Simulation summary

* ScInN2 [P4/mmm], +1.8% shear strain between [001] and [110]: DFT-PBE energy relative to the unstrained cell 1.611 meV/atom, shear stress 2.292 GPa
* KZnAs [P6₃/mmc], [0001] axis strained uniaxially by +0.5%: PET-OMat-S (machine-learned potential) energy relative to the unstrained cell 0.086 meV/atom, uniaxial stress, positive in tension 0.199 GPa
* rock salt MgO, under biaxial strain of -1% in the (110) plane: PET-OMat-S (machine-learned potential) energy relative to the unstrained cell 2.239 meV/atom, mean in-plane stress, positive in tension -3.756 GPa
* 2H-SiC, under biaxial strain of -0.8% in the (112̄0) plane: PBE+D4 energy relative to the unstrained cell 2.384 meV/atom, mean in-plane stress, positive in tension -4.533 GPa
* zinc blende InP [F4̄3m], under biaxial strain of +1% in the (110) plane: Vashishta (force field) energy relative to the unstrained cell 1.947 meV/atom, mean in-plane stress, positive in tension 1.228 GPa
* CaZn2Sb2 [P-3m1], -2% biaxial strain in the (0001) plane: SevenNet-l3i5 (machine-learned potential) energy relative to the unstrained cell 4.713 meV/atom, mean in-plane stress, positive in tension -1.440 GPa
* fcc Cu, -2.4% (001) biaxial strain, out-of-plane dimension fixed: GFN1-xTB (tight binding) energy relative to the unstrained cell 8.157 meV/atom, mean in-plane stress, positive in tension -4.326 GPa
* LiF [Fm3̄m], under biaxial strain of +1% in the (111) plane: PET-OMat-S (machine-learned potential) energy relative to the unstrained cell 0.730 meV/atom, mean in-plane stress, positive in tension 1.397 GPa
* antifluorite K₂Te, under biaxial strain of -1% in the (001) plane: PBE+D3 energy relative to the unstrained cell 0.756 meV/atom, mean in-plane stress, positive in tension -0.230 GPa
* CuAu-ordered GaAlAs₂ [P4̄m2], uniaxial [001] strain of -3.6%, laterally clamped: DFT-PBEsol energy relative to the unstrained cell 10.24 meV/atom, uniaxial stress, positive in tension -4.023 GPa
* BeZnS₂ [P3m1], uniaxial [0001] strain of +2%, laterally clamped: SevenNet-0 (machine-learned potential) energy relative to the unstrained cell 3.299 meV/atom, uniaxial stress, positive in tension 3.002 GPa
* Zn₂STe [P3m1], under biaxial strain of -2% in the (0001) plane: MACE-MPA-0+D3(BJ) (machine-learned potential) energy relative to the unstrained cell 6.643 meV/atom, mean in-plane stress, positive in tension -2.301 GPa